Crystal  Symmetry  Method  Result
Ta2PtPd intermetallic  Cmmm  BEEF-vdW  transverse elastic wave velocity in the polycrystal 2.341 km/s; Debye temperature from elastic constants 306.0 K
ordered LaNi4Si0.5Ge0.5  Immm  GGA-PBEsol  volume per atom 14 Å³ per atom